Relaxed structures from a DFT study of these cases:
- an O vacancy with added Cl near the interface of Al2SiO5 on GaN(0001)
- an O vacancy near the interface of Al2SiO5 on GaN(0001)

They can include metastable forms and reference structures, such as a clean host or a free molecule. Learned potentials proposed many of the starting structures, and made any amorphous part.

A periodic cell (Al30ClGa75H4N75O75Si15, net moment 1 μB), relaxed in r2SCAN:
275
Lattice="11.4785 0 0 -0.4415 11.47 0 0.5053 -0.5656 23.5528" pbc="T T T"
N 3.585 0.925 0.021
N 10.28 7.847 0.047
N 7.238 8.609 0.036
N 0.993 10.136 0.029
N 0.47 1.666 0.062
N 2.699 3.965 0.077
N 8.074 5.552 0.068
N 9.38 10.873 0.069
Ga 8.454 0.722 0.501
Ga 5.381 1.496 0.492
Ga 3.638 7.532 0.545
Ga 7.569 3.735 0.557
Ga 4.51 4.518 0.576
Ga 1.419 5.296 0.63
Ga 9.874 6.006 0.608
Ga 6.697 6.828 0.623
Ga 0.583 8.33 0.649
Ga 5.848 9.835 0.568
Ga 2.813 10.557 0.596
Ga 2.246 2.195 0.689
Ga 10.688 3.005 0.656
Ga 8.937 9.082 0.72
Ga -0.333 11.379 0.716
N 8.465 0.683 2.478
N 5.391 1.442 2.47
N 7.591 3.736 2.516
N 4.507 4.493 2.544
N 3.611 7.554 2.53
N 5.841 9.874 2.526
N 2.287 2.189 2.61
N 10.683 2.976 2.595
N 1.422 5.29 2.577
N 9.821 6.034 2.563
N 6.719 6.805 2.577
N 0.558 8.326 2.58
N 8.943 9.094 2.634
N 2.751 10.611 2.552
N -0.351 11.372 2.631
Ga 6.708 0.181 3.165
Ga 3.638 0.919 3.193
Ga 0.523 1.694 3.25
Ga 8.902 2.461 3.177
Ga 5.826 3.222 3.165
Ga 2.746 3.993 3.194
Ga 11.137 4.763 3.216
Ga 8.041 5.52 3.183
Ga 4.942 6.282 3.17
Ga 1.878 7.056 3.234
Ga 10.27 7.809 3.229
Ga 7.152 8.588 3.206
Ga 4.074 9.333 3.179
Ga 0.997 10.107 3.235
Ga 9.345 10.892 3.224
N 6.709 0.168 5.127
N 8.912 2.453 5.137
N 5.823 3.219 5.128
N 8.04 5.513 5.144
N 4.938 6.279 5.128
N 4.062 9.337 5.144
N 3.618 0.918 5.151
N 0.527 1.685 5.195
N 2.732 3.98 5.153
N 11.134 4.75 5.162
N 1.861 7.051 5.18
N 10.262 7.817 5.176
N 7.149 8.583 5.158
N 0.977 10.108 5.183
N 9.355 10.88 5.17
Ga 11.564 -0.102 5.829
Ga 8.468 0.674 5.789
Ga 5.379 1.436 5.769
Ga 2.3 2.198 5.806
Ga 10.677 2.967 5.786
Ga 7.587 3.727 5.772
Ga 4.497 4.503 5.768
Ga 1.42 5.261 5.797
Ga 9.809 6.028 5.778
Ga 6.698 6.788 5.762
Ga 3.635 7.553 5.798
Ga 0.547 8.33 5.83
Ga 8.919 9.088 5.792
Ga 5.819 9.854 5.788
Ga 2.743 10.606 5.815
N 8.471 0.664 7.745
N 5.359 1.43 7.722
N 10.679 2.965 7.744
N 7.582 3.719 7.746
N 4.48 4.504 7.726
N 9.818 6.029 7.729
N 6.687 6.782 7.716
N 8.921 9.079 7.748
N 11.551 -0.111 7.8
N 2.285 2.189 7.78
N 1.415 5.261 7.751
N 3.635 7.54 7.751
N 0.556 8.34 7.79
N 5.809 9.85 7.75
N 2.727 10.595 7.784
Ga 5.779 3.217 8.328
Ga 8.038 5.537 8.302
Ga 7.147 8.56 8.347
Ga 6.694 0.175 8.35
Ga 3.612 0.901 8.403
Ga 0.504 1.68 8.393
Ga 8.925 2.439 8.359
Ga 2.731 3.988 8.386
Ga 11.133 4.746 8.364
Ga 4.939 6.265 8.412
Ga 1.878 7.041 8.395
Ga 10.263 7.815 8.369
Ga 4.046 9.308 8.419
Ga 9.332 10.853 8.423
Ga 0.973 10.121 8.476
N 8.058 5.544 10.249
N 6.674 0.194 10.298
N 8.926 2.446 10.346
N 5.759 3.217 10.283
N 11.141 4.742 10.334
N 1.892 7.031 10.338
N 10.293 7.804 10.318
N 7.144 8.541 10.284
N 3.597 0.892 10.38
N 0.467 1.677 10.369
N 2.716 3.981 10.363
N 4.946 6.232 10.397
N 4.043 9.273 10.381
N 9.285 10.852 10.406
N 0.96 10.15 10.512
Ga 7.56 3.752 10.679
Ga 5.826 9.834 10.842
Ga 5.355 1.438 10.932
Ga 2.25 2.182 10.88
Ga 9.818 6.035 10.862
Ga 6.714 6.776 10.934
Ga 11.462 -0.083 11.05
Ga 8.402 0.682 10.986
Ga 10.671 2.991 10.982
Ga 4.471 4.474 11.032
Ga 1.42 5.279 10.96
Ga 0.575 8.301 10.952
Ga 8.896 9.017 11.004
Ga 3.635 7.501 11.126
Ga 2.797 10.573 11.12
H 8.998 8.751 12.504
O 6.017 10.083 12.606
O 5.283 1.606 12.84
O 2.15 2.1 12.754
O 9.857 5.804 12.763
O 6.949 6.645 12.771
O 0.998 8.142 12.77
O 11.033 0.375 12.928
O 8.21 0.864 12.899
O 11.035 3.175 12.914
Cl 7.358 3.807 12.85
O 4.135 4.112 12.922
O 1.218 5.426 12.878
O 3.607 7.077 12.925
O 3.325 10.46 12.897
Al 0.546 1.789 13.532
Al 11.166 4.845 13.506
Al 3.75 2.247 13.61
Al 8.332 5.796 13.665
Al 6.731 1.297 13.816
Al 2.167 6.655 13.79
Al 9.507 0.138 13.921
Si 6.444 9.954 14.096
O 8.102 10.044 14.138
Si 0.573 8.797 14.185
Si 4.27 4.745 14.445
Al 6.286 7.096 14.388
O 10.508 8.881 14.444
O 1.336 10.187 14.443
Si 2.853 10.809 14.377
O 3.356 0.908 14.679
O 5.542 5.604 14.838
O 8.086 7.175 14.816
O 6.394 -0.173 14.933
O 8.731 4.637 14.938
O 5.863 8.686 14.866
Al 8.907 8.703 15.002
O 7.081 2.382 15.08
O 4.073 3.241 15.148
O 2.954 5.507 15.106
O 1.168 7.532 15.101
O 0.713 1.726 15.211
O 11.219 5.242 15.292
O 9.637 0.754 15.495
O 3.59 10.317 15.831
Si 9.787 4.786 16.07
Al 0.136 6.751 16.47
O 8.854 9.4 16.53
Al 5.615 -0.339 16.618
Al 1.078 0.83 16.58
Si 6.668 2.471 16.589
O 5.304 1.525 16.809
Al 3.603 2.426 16.773
O 10.11 3.367 16.839
O 0.79 10.582 16.865
Al 9.496 1.43 17.037
O 1.803 3.509 16.959
Al 2.812 5.062 16.974
O 9.752 6.138 17.005
O 6.599 3.927 17.208
O 2.693 0.991 17.33
O 1.497 6.181 17.443
O 11.2 8.152 17.422
Al 2.677 10.655 17.399
O 7.76 1.627 17.52
Al 0.258 3.248 17.69
O 3.916 6.621 17.673
O 6.746 6.786 17.685
O 6.555 10.204 17.657
O 4.021 3.896 17.769
O 11.326 1.404 17.881
Si 8.174 9.788 17.883
Si 0.414 9.442 17.976
O 2.053 9.078 18.201
O 4.238 10.834 18.193
O 9.334 -0.195 18.335
Al 8.443 6.758 18.258
Si 5.358 6.918 18.485
Al 2.446 7.342 18.458
Al 5.578 4.101 18.609
O 8.381 8.485 18.837
O 11.315 4.125 19.124
O 5.019 8.34 19.19
Al 5.47 10.092 19.192
O 11.239 10.223 19.189
Al 10.77 0.193 19.278
O 8.822 5.314 19.275
Al 7.559 1.722 19.385
O 9.18 2.549 19.383
O 5.417 5.619 19.529
O 6.215 2.816 19.62
Si 9.766 4.088 19.647
O 7.073 0.069 19.94
O 2.07 6.968 20.051
O 10.694 0.922 20.922
O 5.347 10.019 21.064
O 1.74 -0.372 21.287
O 7.686 1.973 21.315
O 1.425 2.572 21.297
O 10.128 3.799 21.269
O 2.334 4.732 21.299
O 9.386 7.321 21.273
O 6.354 7.514 21.334
O 8.041 9.868 21.33
O 4.617 2.624 21.391
O 0.258 6.015 21.447
O 0.237 8.645 21.433
O 2.932 9.049 21.351
Si 6.248 2.937 21.509
O 6.703 4.481 21.478
Al 5.683 5.887 21.505
Si 2.438 6.359 21.492
O 4.066 6.692 21.48
Si 6.747 10.802 21.473
Al 9.448 2.14 21.571
Al 0.466 4.236 21.579
Al 4.609 8.452 21.562
Al 7.931 8.152 21.694
Al 0.847 0.998 21.768
Al 3.057 3.21 21.786
Si 10.87 7.315 21.844
Si 1.52 9.592 21.81
H 4.038 0.356 22.553
H 8.538 4.998 22.601
H 9.89 10.232 22.603
N 7.173 -0.338 23.241
N 9.466 1.934 23.444
N 6.319 2.691 23.399
N 2.317 6.525 23.355
N 11.693 4.168 23.508
N 5.477 5.719 23.516
N 4.628 8.739 23.499

A periodic cell (Al30ClGa75H4N75O75Si15, charge +1), relaxed in r2SCAN:
275
Lattice="11.4785 0 0 -0.4415 11.47 0 0.5053 -0.5656 23.5528" pbc="T T T"
N 3.577 0.931 0.033
N 7.229 8.608 0.048
N 0.986 10.143 0.039
N 0.46 1.671 0.068
N 2.687 3.973 0.098
N 8.065 5.558 0.076
N 10.273 7.854 0.063
N 9.372 10.879 0.077
Ga 8.451 0.734 0.498
Ga 5.374 1.498 0.502
Ga 7.564 3.74 0.557
Ga 4.499 4.524 0.592
Ga 9.861 6.017 0.626
Ga 6.685 6.83 0.634
Ga 3.628 7.539 0.551
Ga 5.841 9.837 0.573
Ga 2.806 10.564 0.602
Ga 2.236 2.2 0.699
Ga 10.676 3.009 0.661
Ga 1.416 5.308 0.651
Ga 0.577 8.338 0.661
Ga 8.927 9.089 0.728
Ga -0.341 11.385 0.721
N 8.459 0.695 2.478
N 5.386 1.451 2.479
N 7.585 3.745 2.521
N 3.606 7.564 2.539
N 5.836 9.883 2.531
N 2.281 2.198 2.619
N 10.675 2.984 2.601
N 4.501 4.503 2.559
N 1.416 5.301 2.594
N 9.81 6.044 2.578
N 6.711 6.813 2.587
N 0.551 8.335 2.591
N 8.934 9.104 2.642
N 2.747 10.62 2.559
N -0.357 11.382 2.636
Ga 6.703 0.19 3.169
Ga 3.634 0.929 3.197
Ga 8.895 2.472 3.182
Ga 5.821 3.232 3.172
Ga 2.74 4.002 3.202
Ga 11.13 4.772 3.221
Ga 8.031 5.528 3.192
Ga 4.934 6.292 3.181
Ga 1.874 7.068 3.242
Ga 10.262 7.82 3.235
Ga 7.143 8.596 3.212
Ga 4.07 9.343 3.184
Ga 0.992 10.118 3.236
Ga 9.337 10.904 3.225
Ga 0.516 1.705 3.251
N 6.705 0.18 5.128
N 8.905 2.466 5.141
N 5.818 3.232 5.135
N 4.932 6.294 5.137
N 4.062 9.349 5.147
N 3.618 0.934 5.151
N 0.523 1.701 5.194
N 2.729 3.995 5.159
N 11.128 4.762 5.166
N 8.029 5.525 5.151
N 1.858 7.064 5.186
N 10.254 7.828 5.18
N 7.14 8.595 5.164
N 0.975 10.122 5.181
N 9.348 10.896 5.17
Ga 11.561 -0.085 5.818
Ga 8.46 0.689 5.793
Ga 5.379 1.448 5.777
Ga 2.299 2.213 5.804
Ga 10.671 2.979 5.787
Ga 7.581 3.738 5.78
Ga 4.494 4.517 5.777
Ga 1.416 5.274 5.8
Ga 9.8 6.036 5.777
Ga 6.69 6.803 5.774
Ga 3.631 7.568 5.805
Ga 0.543 8.342 5.822
Ga 8.91 9.102 5.787
Ga 5.816 9.871 5.8
Ga 2.744 10.621 5.808
N 8.465 0.679 7.745
N 5.366 1.444 7.723
N 10.675 2.977 7.742
N 7.579 3.731 7.748
N 4.479 4.524 7.733
N 9.807 6.033 7.723
N 6.68 6.8 7.73
N 8.913 9.094 7.739
N 11.556 -0.089 7.78
N 2.29 2.211 7.768
N 1.41 5.276 7.753
N 3.629 7.559 7.756
N 0.551 8.353 7.774
N 5.81 9.871 7.762
N 2.736 10.615 7.765
Ga 5.774 3.229 8.342
Ga 8.027 5.547 8.312
Ga 10.253 7.823 8.341
Ga 6.693 0.195 8.387
Ga 3.618 0.924 8.401
Ga 0.514 1.703 8.379
Ga 8.922 2.451 8.364
Ga 2.73 4.005 8.39
Ga 11.127 4.759 8.36
Ga 4.929 6.285 8.43
Ga 1.871 7.058 8.393
Ga 7.142 8.58 8.361
Ga 4.044 9.33 8.423
Ga 0.982 10.138 8.437
Ga 9.337 10.872 8.397
N 6.689 0.213 10.337
N 3.6 0.922 10.348
N 0.489 1.706 10.349
N 8.927 2.455 10.346
N 5.755 3.239 10.278
N 11.134 4.752 10.328
N 8.041 5.554 10.26
N 1.869 7.057 10.336
N 10.276 7.804 10.277
N 7.144 8.566 10.305
N 2.713 4.009 10.363
N 4.924 6.271 10.417
N 4.037 9.304 10.378
N 0.98 10.163 10.439
N 9.317 10.869 10.361
Ga 7.549 3.754 10.695
Ga 2.274 2.206 10.894
Ga 9.809 6.043 10.85
Ga 6.701 6.797 10.946
Ga 0.545 8.336 10.9
Ga 5.819 9.864 10.873
Ga 11.508 -0.072 10.969
Ga 8.435 0.681 11.002
Ga 5.357 1.459 11.03
Ga 10.674 2.995 10.968
Ga 4.475 4.493 11.038
Ga 1.411 5.302 10.956
Ga 8.915 9.042 10.957
Ga 3.602 7.545 11.138
Ga 2.798 10.622 11.088
H 9.13 8.827 12.458
O 9.83 5.783 12.749
O 0.761 8.266 12.734
O 5.855 9.962 12.659
O 5.207 1.636 12.817
O 2.16 2.153 12.775
O 6.917 6.628 12.789
O 11.247 0.269 12.862
O 8.539 0.675 12.892
O 11.034 3.144 12.905
Cl 7.354 3.733 12.86
O 4.108 4.226 12.909
O 1.159 5.467 12.866
O 3.454 7.208 12.942
O 3.24 10.604 12.883
Al 0.573 1.765 13.511
Al 11.135 4.82 13.495
Al 3.8 2.245 13.609
Al 8.291 5.723 13.623
Al 2.073 6.672 13.822
Al 9.841 -0.308 13.857
Si 6.381 9.901 14.115
O 8.031 9.897 14.067
Si 0.464 8.927 14.156
Al 7.693 1.103 14.375
Si 4.238 4.789 14.437
Al 6.305 7.083 14.43
O 10.407 9.409 14.407
Si 2.848 10.888 14.392
O 1.39 10.169 14.519
O 3.238 0.989 14.767
O 8.134 7.122 14.799
O 8.702 4.613 14.924
O 5.505 5.631 14.875
O 5.847 8.649 14.948
O 6.554 -0.202 15.027
O 0.891 7.557 15.033
Al 8.876 8.665 14.992
O 4.065 3.287 15.138
O 2.898 5.541 15.097
O 0.456 1.53 15.198
O 7.139 2.478 15.162
O 9.271 0.693 15.311
O 11.195 5.177 15.292
O 3.639 10.389 15.818
Si 9.758 4.74 16.051
Al 11.545 6.721 16.502
O 8.816 9.371 16.506
Al 5.646 -0.339 16.642
Al 1.118 0.837 16.585
Al 3.623 2.38 16.707
Si 6.657 2.513 16.652
O 5.317 1.527 16.803
O 10.042 3.286 16.784
O 1.718 3.459 16.855
Al 2.75 5.01 16.942
O 0.8 10.589 16.89
Al 9.469 1.35 16.957
O 9.741 6.091 17.005
O 6.539 3.955 17.276
O 2.703 0.992 17.366
O 1.475 6.176 17.412
O 11.168 8.16 17.417
Al 2.693 10.65 17.405
O 7.765 1.634 17.55
Al 11.671 3.213 17.637
O 3.905 6.595 17.66
O 6.733 6.784 17.704
O 6.559 10.179 17.688
O 11.284 1.373 17.837
O 3.936 3.848 17.768
Si 8.167 9.752 17.88
Si 0.416 9.432 17.981
O 2.056 9.055 18.18
O 4.25 10.829 18.203
O 9.354 -0.219 18.253
Al 8.422 6.734 18.276
Al 2.447 7.317 18.444
Si 5.334 6.899 18.487
Al 5.477 4.071 18.651
O 8.404 8.466 18.836
O 11.269 4.129 19.04
O 4.996 8.322 19.199
Al 5.467 10.067 19.206
O 11.235 10.211 19.196
Al 10.759 0.179 19.262
O 8.805 5.314 19.297
Al 7.537 1.729 19.419
O 9.154 2.557 19.462
O 5.366 5.605 19.542
O 6.167 2.789 19.636
Si 9.762 4.097 19.654
O 7.105 0.058 19.952
O 2.068 6.956 20.039
O 10.684 0.917 20.905
O 5.349 10.015 21.069
O 1.733 -0.364 21.295
O 7.655 1.972 21.343
O 1.405 2.582 21.321
O 10.163 3.82 21.269
O 2.328 4.734 21.32
O 9.384 7.303 21.29
O 6.345 7.504 21.34
O 8.041 9.849 21.344
O 4.595 2.609 21.422
O 0.226 8.653 21.444
O 2.919 9.05 21.355
Al 9.436 2.157 21.54
Si 6.224 2.929 21.536
O 6.671 4.475 21.484
Al 5.657 5.884 21.516
O 0.288 6.033 21.473
Si 2.411 6.364 21.497
O 4.044 6.697 21.5
Si 6.753 10.792 21.484
Al 0.471 4.245 21.634
Al 4.595 8.45 21.568
Al 7.924 8.133 21.708
Al 0.829 1 21.77
Al 3.042 3.21 21.808
Si 1.511 9.6 21.818
Si 10.868 7.322 21.861
H 4.03 0.366 22.565
H 8.532 5.011 22.609
H 9.882 10.232 22.611
N 7.169 -0.339 23.25
N 9.46 1.945 23.429
N 6.306 2.696 23.421
N 2.309 6.531 23.374
N 11.685 4.181 23.541
N 5.466 5.722 23.53
N 4.62 8.746 23.506

A periodic cell (Al30ClGa75H4N75O75Si15, charge +1), relaxed in r2SCAN:
275
Lattice="11.4785 0 0 -0.4415 11.47 0 0.5053 -0.5656 23.5528" pbc="T T T"
N 3.581 0.926 0.031
N 7.235 8.61 0.043
N 0.989 10.139 0.038
N 0.467 1.668 0.069
N 2.697 3.967 0.084
N 8.071 5.555 0.076
N 10.278 7.849 0.057
N 9.376 10.876 0.077
Ga 8.452 0.727 0.498
Ga 5.378 1.498 0.496
Ga 3.635 7.534 0.543
Ga 7.567 3.737 0.554
Ga 4.507 4.519 0.579
Ga 1.418 5.299 0.632
Ga 9.872 6.009 0.611
Ga 6.693 6.83 0.625
Ga 5.846 9.835 0.567
Ga 2.81 10.558 0.597
Ga 2.242 2.197 0.692
Ga 10.682 3.007 0.654
Ga 0.582 8.332 0.653
Ga 8.934 9.083 0.722
Ga -0.336 11.381 0.719
N 8.461 0.685 2.481
N 5.387 1.444 2.479
N 7.588 3.737 2.52
N 3.608 7.557 2.536
N 5.838 9.876 2.531
N 2.284 2.19 2.616
N 10.68 2.977 2.599
N 4.503 4.495 2.551
N 1.42 5.292 2.583
N 9.817 6.036 2.57
N 6.716 6.807 2.583
N 0.554 8.328 2.587
N 8.94 9.096 2.639
N 2.748 10.613 2.558
N -0.354 11.375 2.636
Ga 6.705 0.182 3.165
Ga 3.634 0.92 3.193
Ga 0.519 1.696 3.249
Ga 8.899 2.464 3.175
Ga 5.824 3.225 3.165
Ga 2.743 3.994 3.193
Ga 11.134 4.765 3.214
Ga 8.038 5.522 3.182
Ga 4.938 6.284 3.169
Ga 1.876 7.058 3.234
Ga 10.267 7.812 3.229
Ga 7.148 8.589 3.204
Ga 4.071 9.335 3.177
Ga 0.993 10.109 3.235
Ga 9.341 10.894 3.222
N 6.705 0.17 5.129
N 8.908 2.455 5.138
N 5.82 3.221 5.131
N 8.036 5.514 5.146
N 4.934 6.282 5.129
N 4.058 9.339 5.146
N 3.614 0.92 5.154
N 0.523 1.687 5.197
N 2.729 3.981 5.155
N 11.13 4.752 5.163
N 1.857 7.053 5.183
N 10.258 7.82 5.178
N 7.145 8.585 5.159
N 0.973 10.111 5.185
N 9.351 10.883 5.17
Ga 11.56 -0.1 5.825
Ga 8.464 0.677 5.787
Ga 5.376 1.438 5.768
Ga 2.296 2.2 5.804
Ga 10.673 2.97 5.783
Ga 7.583 3.728 5.77
Ga 4.494 4.505 5.765
Ga 1.417 5.263 5.794
Ga 9.806 6.029 5.774
Ga 6.694 6.79 5.759
Ga 3.632 7.555 5.796
Ga 0.544 8.332 5.827
Ga 8.914 9.09 5.788
Ga 5.815 9.856 5.785
Ga 2.74 10.607 5.813
N 8.468 0.666 7.742
N 5.356 1.432 7.72
N 10.675 2.966 7.741
N 7.579 3.719 7.744
N 4.478 4.504 7.724
N 1.411 5.261 7.748
N 9.815 6.029 7.724
N 6.684 6.782 7.713
N 3.632 7.54 7.749
N 8.917 9.081 7.744
N 5.806 9.851 7.747
N 11.548 -0.109 7.795
N 2.282 2.191 7.779
N 0.553 8.342 7.787
N 2.724 10.597 7.782
Ga 6.69 0.176 8.347
Ga 5.776 3.218 8.327
Ga 8.035 5.538 8.299
Ga 7.143 8.561 8.345
Ga 3.61 0.903 8.4
Ga 0.5 1.683 8.387
Ga 8.922 2.441 8.357
Ga 2.728 3.991 8.383
Ga 11.129 4.748 8.359
Ga 4.936 6.266 8.411
Ga 1.874 7.041 8.391
Ga 10.258 7.815 8.363
Ga 4.043 9.309 8.415
Ga 9.328 10.855 8.416
Ga 0.969 10.123 8.47
N 8.054 5.543 10.243
N 6.671 0.195 10.291
N 8.923 2.448 10.341
N 5.756 3.218 10.279
N 11.137 4.743 10.325
N 1.885 7.033 10.33
N 10.286 7.805 10.308
N 7.139 8.543 10.28
N 3.594 0.895 10.373
N 0.465 1.68 10.359
N 2.713 3.985 10.358
N 4.942 6.234 10.392
N 4.038 9.275 10.373
N 9.281 10.856 10.394
N 0.954 10.154 10.499
Ga 7.557 3.753 10.684
Ga 5.821 9.835 10.842
Ga 5.353 1.438 10.932
Ga 2.248 2.186 10.875
Ga 9.815 6.037 10.859
Ga 6.712 6.776 10.934
Ga 0.567 8.302 10.946
Ga 11.457 -0.079 11.038
Ga 8.398 0.683 10.983
Ga 10.669 2.994 10.978
Ga 4.468 4.476 11.033
Ga 1.415 5.282 10.959
Ga 8.891 9.02 10.998
Ga 3.627 7.503 11.121
Ga 2.792 10.574 11.115
H 9.014 8.768 12.496
O 6.013 10.091 12.602
O 2.15 2.095 12.744
O 5.286 1.603 12.834
Cl 7.355 3.803 12.849
O 9.855 5.799 12.752
O 6.951 6.644 12.766
O 0.983 8.147 12.755
O 11.035 0.371 12.909
O 8.214 0.86 12.889
O 11.035 3.171 12.899
O 4.134 4.108 12.915
O 1.212 5.422 12.87
O 3.595 7.072 12.911
O 3.316 10.455 12.885
Al 0.546 1.785 13.526
Al 11.16 4.84 13.507
Al 3.75 2.239 13.607
Al 8.334 5.792 13.664
Al 6.734 1.292 13.817
Al 2.167 6.642 13.793
Al 9.51 0.125 13.912
Si 6.442 9.95 14.091
O 8.101 10.035 14.128
Si 0.567 8.792 14.177
Si 4.272 4.737 14.442
Al 6.29 7.09 14.39
O 10.502 8.879 14.438
O 1.334 10.179 14.437
Si 2.85 10.801 14.372
O 3.353 0.9 14.666
O 5.545 5.596 14.828
O 8.087 7.169 14.814
O 6.396 -0.177 14.929
O 8.744 4.629 14.926
O 5.858 8.68 14.855
Al 8.905 8.699 15.005
O 7.088 2.377 15.078
O 4.074 3.232 15.141
O 2.956 5.5 15.101
O 1.164 7.524 15.087
O 0.713 1.726 15.203
O 11.221 5.238 15.29
O 9.641 0.75 15.481
O 3.591 10.314 15.824
Si 9.789 4.782 16.07
Al 0.134 6.75 16.466
O 8.842 9.4 16.528
Al 5.615 -0.341 16.618
Al 1.083 0.84 16.579
Si 6.678 2.472 16.589
O 5.313 1.524 16.809
Al 3.614 2.426 16.777
O 10.109 3.366 16.846
O 0.791 10.59 16.861
Al 9.503 1.417 17.027
O 1.8 3.51 16.966
Al 2.81 5.062 16.978
O 9.749 6.136 17.002
O 6.605 3.928 17.206
O 2.7 0.994 17.323
O 1.495 6.184 17.439
O 11.197 8.159 17.404
Al 2.676 10.655 17.393
O 7.773 1.634 17.525
Al 0.256 3.252 17.701
O 3.915 6.623 17.675
O 6.741 6.79 17.687
O 6.553 10.205 17.66
O 4.027 3.9 17.763
O 11.325 1.406 17.881
Si 8.171 9.788 17.886
Si 0.413 9.445 17.967
O 2.05 9.079 18.194
O 4.236 10.833 18.189
O 9.337 -0.195 18.331
Al 8.44 6.76 18.257
Si 5.355 6.922 18.489
Al 2.443 7.345 18.456
Al 5.583 4.105 18.607
O 8.381 8.487 18.841
O 11.312 4.126 19.138
O 5.017 8.341 19.204
Al 5.466 10.094 19.194
O 11.242 10.22 19.188
Al 10.773 0.19 19.278
O 8.819 5.32 19.279
Al 7.554 1.722 19.388
O 9.173 2.555 19.425
O 5.417 5.621 19.534
O 6.213 2.819 19.624
Si 9.763 4.099 19.66
O 7.076 0.067 19.941
O 2.071 6.971 20.051
O 10.693 0.922 20.924
O 5.343 10.025 21.071
O 1.74 -0.367 21.296
O 7.67 1.962 21.329
O 1.421 2.575 21.308
O 10.127 3.815 21.285
O 2.333 4.734 21.306
O 9.385 7.316 21.285
O 6.351 7.514 21.343
O 8.039 9.87 21.342
O 4.613 2.615 21.401
O 0.23 8.652 21.443
O 2.927 9.048 21.362
Si 6.243 2.934 21.512
O 6.696 4.479 21.488
Al 5.677 5.887 21.503
O 0.274 6.025 21.462
Si 2.429 6.362 21.494
O 4.059 6.692 21.49
Si 6.745 10.805 21.478
Al 9.441 2.147 21.555
Al 0.466 4.239 21.583
Al 4.606 8.452 21.56
Al 7.929 8.152 21.697
Al 0.842 1 21.771
Al 3.055 3.211 21.79
Si 1.516 9.596 21.815
Si 10.87 7.32 21.852
H 4.035 0.359 22.563
H 8.537 5.001 22.609
H 9.887 10.233 22.611
N 7.17 -0.339 23.252
N 9.462 1.938 23.441
N 6.315 2.692 23.411
N 2.316 6.526 23.366
N 11.691 4.172 23.518
N 5.474 5.72 23.525
N 4.625 8.742 23.505
